gaseous ReF4, name: rhenium tetrafluoride
functional: binary-encounter-Bethe (BEB) theory on G0W0 levels//ωB97X-D3(BJ)
remark: not checked against measurements
maximum total electron ionization cross section σ_max: 9.36 Å²
electron energy at the ionization cross section maximum: 109 eV

gaseous Ni(PMe3), name: (trimethylphosphine)nickel
functional: binary-encounter-Bethe (BEB) theory on Hartree-Fock orbitals with an ωB97M-V threshold
remark: not checked against measurements; its ionization threshold is unsure; a ground state's spin is unsure
maximum total electron ionization cross section σ_max: 17.2 Å²

gaseous TaCl3(OiPr), name: trichloro(isopropoxo)tantalum
functional: binary-encounter-Bethe (BEB) theory on G0W0 levels//ωB97X-D3(BJ)
remark: not checked against measurements
maximum total electron ionization cross section σ_max: 25.1 Å²
electron energy at the ionization cross section maximum: 72 eV

gaseous Ge(OMe)2, name: dimethoxogermanium
functional: binary-encounter-Bethe (BEB) theory on Hartree-Fock orbitals with an ωB97M-V threshold
remark: this method missed its lab check
maximum total electron ionization cross section σ_max: 11.6 Å²

gaseous i-C3F7, name: heptafluoroisopropyl radical
functional: binary-encounter-Bethe (BEB) theory on G0W0 levels//ωB97X-D3(BJ)
remark: this method missed its lab check
maximum total electron ionization cross section σ_max: 12.3 Å²

gaseous La(NMe2)3, name: tris(dimethylamido)lanthanum
functional: binary-encounter-Bethe (BEB) theory on Hartree-Fock orbitals with an ωB97M-V threshold
remark: not checked against measurements
maximum total electron ionization cross section σ_max: 29.4 Å²
electron energy at the ionization cross section maximum: 74 eV

gaseous SiS2, name: silicon disulfide
functional: binary-encounter-Bethe (BEB) theory on G0W0 levels//ωB97X-D3(BJ)
remark: this method missed its lab check
maximum total electron ionization cross section σ_max: 10.8 Å²

gaseous PH2(NEt2), name: (diethylamino)phosphine
functional: binary-encounter-Bethe (BEB) theory on G0W0 levels//ωB97X-D3(BJ)
remark: this method missed its lab check
maximum total electron ionization cross section σ_max: 18.8 Å²

gaseous SiPhCl2, name: dichloro(phenyl)silicon
functional: binary-encounter-Bethe (BEB) theory on Hartree-Fock orbitals with an ωB97M-V threshold
remark: this method missed its lab check
maximum total electron ionization cross section σ_max: 20.8 Å²

gaseous Hf(EtCp)(NMe2)3, name: tris(dimethylamido)(ethylcyclopentadienyl)hafnium
functional: binary-encounter-Bethe (BEB) theory on G0W0 levels//ωB97X-D3(BJ)
remark: not checked against measurements
maximum total electron ionization cross section σ_max: 50.3 Å²
electron energy at the ionization cross section maximum: 71 eV

gaseous Zn(SiH3), name: (silyl)zinc
functional: binary-encounter-Bethe (BEB) theory on Hartree-Fock orbitals with an ωB97M-V threshold
remark: this method missed its lab check
maximum total electron ionization cross section σ_max: 8.24 Å²

gaseous MoH3, name: molybdenum trihydride
functional: binary-encounter-Bethe (BEB) theory on G0W0 levels//ωB97X-D3(BJ)
remark: not checked against measurements
maximum total electron ionization cross section σ_max: 7.77 Å²
electron energy at the ionization cross section maximum: 62 eV